Calculated properties

Task: estimate the harmonic transition-state theory on optB88-vdW//rev-vdW-DF2 result for surface decomposition of HCN* to CH* + N* on the Si termination of tetragonal-phase MoSi2(112) (remark: the same calculation in rev-vdW-DF2 missed its lab check on barriers; the surface itself rearranges).
Answer: log10 of the forward rate constant in s⁻¹ at 200 °C 2.9, log10 of the forward rate constant in s⁻¹ at 300 °C 4.7, log10 of the forward rate constant in s⁻¹ at 400 °C 6.0, log₁₀(k_−1/s⁻¹), reverse step, per site with θ = 1 for each reacting adsorbate, T = 300 °C -3.8 and log10 of the reactive uptake coefficient per gas-surface collision at T = 300 °C -0.1

Task: estimate the harmonic transition-state theory on optB88-vdW//rev-vdW-DF2 result for CH3N(CH3)CH2CH2NCH3* → CH3N(CH3)CH2CH2NCH2* + H* on the Si-terminated CoSi2(111) surface (remark: the same calculation in rev-vdW-DF2 missed its lab check on barriers).
Answer: log10 of the forward rate constant in s⁻¹ at 200 °C 1.1, log10 of the forward rate constant in s⁻¹ at 300 °C 3.3, log10 of the forward rate constant in s⁻¹ at 400 °C 4.8 and log₁₀(k_−1/s⁻¹), reverse step, per site with θ = 1 for each reacting adsorbate, T = 300 °C 6.3

Q: What does harmonic transition-state theory on rev-vdW-DF2 give for the reaction Ru(EtCp)(dmpd)* → Ru(dmpd)* + (EtCp)* on Ru(0001) precovered with 0.6 (EtCp) per nm² (1.59 nm² cell, dmpd: 2,4-dimethylpentadienyl) (remark: this method missed its lab check on clean surfaces' barriers; DFT didn't follow the whole path; the saddle is mainly another motion than the bond's breaking; may be too fast, as any rise to the separated fragments isn't counted)?
A: The log10 of the forward rate constant in s⁻¹ at 200 °C is 2.5, the log10 of the forward rate constant in s⁻¹ at 300 °C is 4.4 and the log10 of the forward rate constant in s⁻¹ at 400 °C is 5.7.

Task: estimate the harmonic transition-state theory on RPBE//rev-vdW-DF2 result for the reaction Ir(acac)(CO)* → Ir(acac)* + CO* on Ir(211) (acac: acetylacetonate).
Answer: log10 of the forward rate constant in s⁻¹ at 200 °C 10.5, log10 of the forward rate constant in s⁻¹ at 300 °C 10.9, log10 of the forward rate constant in s⁻¹ at 400 °C 11.2 and log₁₀(k_−1/s⁻¹), reverse step, per site with θ = 1 for each reacting adsorbate, T = 300 °C 6.1

Q: What does harmonic transition-state theory on rev-vdW-DF2 give for the reaction Ti(N(CH3)2)(Cp)* → Ti(Cp)* + N(CH3)2* on Si/Ti-terminated C54-TiSi2(131) (axes a < b < c) (remark: this method missed its lab check on barriers)?
A: The log10 of the forward rate constant in s⁻¹ at 200 °C is -0.9, the log10 of the forward rate constant in s⁻¹ at 300 °C is 1.6, the log10 of the forward rate constant in s⁻¹ at 400 °C is 3.4 and the log₁₀(k_−1/s⁻¹), reverse step, per site with θ = 1 for each reacting adsorbate, T = 300 °C is 7.5.

Q: What does harmonic transition-state theory on rev-vdW-DF2 give for MoO2I(ads) → MoO2(ads) + I(ads) on the Mo(321) surface (remark: this method missed its lab check on barriers)?
A: The log10 of the forward rate constant in s⁻¹ at 200 °C is 10.8, the log10 of the forward rate constant in s⁻¹ at 300 °C is 11.1, the log10 of the forward rate constant in s⁻¹ at 400 °C is 11.2 and the log₁₀(k_−1/s⁻¹), reverse step, per site with θ = 1 for each reacting adsorbate, T = 300 °C is 3.0.

Task: estimate the harmonic transition-state theory on optB88-vdW//rev-vdW-DF2 result for the reaction Al(N(CH3)2)3F* → Al(N(CH3)2)3* + F* on Al-terminated Al3Ta(110) (remark: the same calculation in rev-vdW-DF2 missed its lab check on barriers).
Answer: log10 of the forward rate constant in s⁻¹ at 200 °C 8.2, log10 of the forward rate constant in s⁻¹ at 300 °C 9.2, log10 of the forward rate constant in s⁻¹ at 400 °C 9.9 and log₁₀(k_−1/s⁻¹), reverse step, per site with θ = 1 for each reacting adsorbate, T = 300 °C 7.5

Q: What does harmonic transition-state theory on optB88-vdW//rev-vdW-DF2 give for the reaction Al(CH3CH(CH2)CH3)2(CH3)* → Al(CH3CH(CH2)CH3)(CH3)* + CH3CH(CH2)CH3* on Al-terminated γ-TiAl(110) (remark: the same calculation in rev-vdW-DF2 missed its lab check on barriers)?
A: The log10 of the forward rate constant in s⁻¹ at 200 °C is 11.9, the log10 of the forward rate constant in s⁻¹ at 300 °C is 12.1, the log10 of the forward rate constant in s⁻¹ at 400 °C is 12.3, the log₁₀(k_−1/s⁻¹), reverse step, per site with θ = 1 for each reacting adsorbate, T = 300 °C is 9.3 and the log10 of the reactive uptake coefficient per gas-surface collision at T = 300 °C is 0.0.

Q: What does harmonic transition-state theory on rev-vdW-DF2 give for the reaction CH2OH* → HCHO* + H* on Rh(211) (remark: this method missed its lab check on barriers)?
A: The log10 of the forward rate constant in s⁻¹ at 200 °C is 8.7, the log10 of the forward rate constant in s⁻¹ at 300 °C is 9.4, the log10 of the forward rate constant in s⁻¹ at 400 °C is 9.9 and the log₁₀(k_−1/s⁻¹), reverse step, per site with θ = 1 for each reacting adsorbate, T = 300 °C is 5.8.

Q: What does harmonic transition-state theory on optB88-vdW//rev-vdW-DF2 give for the cleavage of Al(CH3)2Cl* into Al(CH3)Cl* and CH3* on the aluminum-terminated (001) face of theta-CuAl2 already bearing 6.8 adsorbed CH3 per square nanometer (simulation cell of 1.46 nm² in the surface plane) (remark: the same calculation in rev-vdW-DF2 missed its lab check on clean surfaces' barriers; the surface itself rearranges; the layer rearranges into a higher form than its reference, and a lower one may exist; may be too fast, as any rise to the separated fragments isn't counted)?
A: The log10 of the forward rate constant in s⁻¹ at 200 °C is -5.3, the log10 of the forward rate constant in s⁻¹ at 300 °C is -2.6, the log10 of the forward rate constant in s⁻¹ at 400 °C is -0.7 and the log10 of the unblocked reaction probability per gas-surface encounter at 300 °C (no blocking by the layer) is -14.0.

Task: estimate the harmonic transition-state theory on rev-vdW-DF2 result for the reaction Cu(P(CH3)3)(acac)* + H* → Cu(P(CH3)3)* + Hacac* on Cu(111) (Hacac: acetylacetone (enol), acac: acetylacetonate) (remark: this method missed its lab check on barriers; the path may rise further; only an estimate, as no saddle converged).
Answer: log₁₀(k1/s⁻¹), forward step, per site with θ = 1 for each adsorbed reactant, T = 200 °C 4.6, log₁₀(k1/s⁻¹), forward step, per site with θ = 1 for each adsorbed reactant, T = 300 °C 6.2, log₁₀(k1/s⁻¹), forward step, per site with θ = 1 for each adsorbed reactant, T = 400 °C 7.4 and log₁₀(k_−1/s⁻¹), reverse step, per site with θ = 1 for each reacting adsorbate, T = 300 °C 8.1

Task: estimate the harmonic transition-state theory on r2SCAN+rVV10//rev-vdW-DF2 result for the bimolecular surface step from Al(CH3CH(CH2)CH3)3* + TiBr4* to Al(CH3CH(CH2)CH3)3Br* + TiBr3* on Al3Ti(110) terminated by Al atoms (remark: the same calculation in rev-vdW-DF2 missed its lab check on barriers; may include the slab's own magnetism; the program warned about an electronic state).
Answer: log₁₀(k1/s⁻¹), forward step, per site with θ = 1 for each adsorbed reactant, T = 200 °C 7.0, log₁₀(k1/s⁻¹), forward step, per site with θ = 1 for each adsorbed reactant, T = 300 °C 8.2, log₁₀(k1/s⁻¹), forward step, per site with θ = 1 for each adsorbed reactant, T = 400 °C 9.0 and log₁₀(k_−1/s⁻¹), reverse step, per site with θ = 1 for each reacting adsorbate, T = 300 °C 8.5

Task: estimate the harmonic transition-state theory on rev-vdW-DF2 result for CH3Br* → CH3* + Br* on the Si-terminated Mo3Si(110) surface (remark: this method missed its lab check on barriers).
Answer: log10 of the forward rate constant in s⁻¹ at 200 °C 4.0, log10 of the forward rate constant in s⁻¹ at 300 °C 5.6, log10 of the forward rate constant in s⁻¹ at 400 °C 6.7, log₁₀(k_−1/s⁻¹), reverse step, per site with θ = 1 for each reacting adsorbate, T = 300 °C -5.9 and log10 of the reactive uptake coefficient per gas-surface collision at T = 300 °C -4.8

Q: What does harmonic transition-state theory on rev-vdW-DF2 give for the surface reaction PH2_ads → PH_ads + H_ads on CoAl(110), Al/Co termination (remark: this method missed its lab check on barriers)?
A: The log10 of the forward rate constant in s⁻¹ at 200 °C is 11.3, the log10 of the forward rate constant in s⁻¹ at 300 °C is 11.6, the log10 of the forward rate constant in s⁻¹ at 400 °C is 11.9 and the log₁₀(k_−1/s⁻¹), reverse step, per site with θ = 1 for each reacting adsorbate, T = 300 °C is 7.8.

Task: estimate the harmonic transition-state theory on rev-vdW-DF2 result for the surface reaction CHNH_ads → CNH_ads + H_ads on TiN(100), N/Ti termination (remark: this method missed its lab check on barriers).
Answer: log10 of the forward rate constant in s⁻¹ at 200 °C -0.8, log10 of the forward rate constant in s⁻¹ at 300 °C 1.6, log10 of the forward rate constant in s⁻¹ at 400 °C 3.2 and log₁₀(k_−1/s⁻¹), reverse step, per site with θ = 1 for each reacting adsorbate, T = 300 °C 11.2

Task: estimate the harmonic transition-state theory on RPBE//rev-vdW-DF2 result for SiBrI3* → SiI3* + Br* on the Si-terminated TaSi2(10-12) surface (remark: further bonds break past the saddle; the reactant is unbound in this method, so this means little).
Answer: log10 of the forward rate constant in s⁻¹ at 200 °C 11.8, log10 of the forward rate constant in s⁻¹ at 300 °C 11.9 and log10 of the forward rate constant in s⁻¹ at 400 °C 12.0

Q: What does harmonic transition-state theory on rev-vdW-DF2 give for SiCl2I2* → SiClI2* + Cl* on Ru/Si-terminated RuSi(110) with the CsCl structure (remark: this method missed its lab check on barriers; the path may rise further; it probably has a faster way to split; only an estimate, as no saddle converged; further bonds break past the saddle)?
A: The log10 of the forward rate constant in s⁻¹ at 200 °C is 11.1, the log10 of the forward rate constant in s⁻¹ at 300 °C is 11.3, the log10 of the forward rate constant in s⁻¹ at 400 °C is 11.4, the log₁₀(k_−1/s⁻¹), reverse step, per site with θ = 1 for each reacting adsorbate, T = 300 °C is 0.1 and the log10 of the reactive uptake coefficient per gas-surface collision at T = 300 °C is 0.0.

Task: estimate the harmonic transition-state theory on rev-vdW-DF2 result for the elementary step cyclo[CH(SiCl)CHCHCHCH]* ⟶ cyclo[CH(Si)CHCHCHCH]* + Cl* on the Ni-terminated (100) facet of δ-Ni2Si in the cell setting b < a < c (remark: this method missed its lab check on barriers; no saddle, as the path falls straight to the products).
Answer: log10 of the forward rate constant in s⁻¹ at 200 °C 12.2, log10 of the forward rate constant in s⁻¹ at 300 °C 12.2, log10 of the forward rate constant in s⁻¹ at 400 °C 12.2 and log₁₀(k_−1/s⁻¹), reverse step, per site with θ = 1 for each reacting adsorbate, T = 300 °C 9.5

Q: What does harmonic transition-state theory on RPBE//rev-vdW-DF2 give for surface decomposition of SiBrCl2* to SiCl2* + Br* on the Si termination of tetragonal-phase WSi2(112) (remark: the saddle is mainly another motion than the bond's breaking)?
A: The log10 of the forward rate constant in s⁻¹ at 200 °C is 6.5, the log10 of the forward rate constant in s⁻¹ at 300 °C is 7.5, the log10 of the forward rate constant in s⁻¹ at 400 °C is 8.2 and the log₁₀(k_−1/s⁻¹), reverse step, per site with θ = 1 for each reacting adsorbate, T = 300 °C is 5.2.

Task: estimate the harmonic transition-state theory on RPBE//rev-vdW-DF2 result for the surface reaction HCO_ads → CO_ads + H_ads on Al3Sc(111), Al/Sc termination.
Answer: log10 of the forward rate constant in s⁻¹ at 200 °C 8.8, log10 of the forward rate constant in s⁻¹ at 300 °C 9.8, log10 of the forward rate constant in s⁻¹ at 400 °C 10.5 and log₁₀(k_−1/s⁻¹), reverse step, per site with θ = 1 for each reacting adsorbate, T = 300 °C 6.7

Q: What does harmonic transition-state theory on optB88-vdW//rev-vdW-DF2 give for the reaction WO2(C2H4)Cl* → WO2Cl* + C2H4* on W(110) (remark: the same calculation in rev-vdW-DF2 missed its lab check on barriers)?
A: The log10 of the forward rate constant in s⁻¹ at 200 °C is 4.7, the log10 of the forward rate constant in s⁻¹ at 300 °C is 6.2, the log10 of the forward rate constant in s⁻¹ at 400 °C is 7.2 and the log₁₀(k_−1/s⁻¹), reverse step, per site with θ = 1 for each reacting adsorbate, T = 300 °C is 2.3.

Q: What does harmonic transition-state theory on RPBE//rev-vdW-DF2 give for the reaction IrCl(CO)2* → Ir(CO)2* + Cl* on Si-terminated IrSi(011) (axes b < a < c)?
A: The log10 of the forward rate constant in s⁻¹ at 200 °C is 4.9, the log10 of the forward rate constant in s⁻¹ at 300 °C is 6.3, the log10 of the forward rate constant in s⁻¹ at 400 °C is 7.3 and the log₁₀(k_−1/s⁻¹), reverse step, per site with θ = 1 for each reacting adsorbate, T = 300 °C is 0.7.

Q: What does harmonic transition-state theory on r2SCAN+rVV10//rev-vdW-DF2 give for breakdown of Co(CO)(NO) already adsorbed on cobalt (0001) into Co(CO)* and NO* (remark: the same calculation in rev-vdW-DF2 missed its lab check on barriers; a ligand is bound by another atom than usual)?
A: The log10 of the forward rate constant in s⁻¹ at 200 °C is 9.5, the log10 of the forward rate constant in s⁻¹ at 300 °C is 10.2 and the log10 of the forward rate constant in s⁻¹ at 400 °C is 10.7.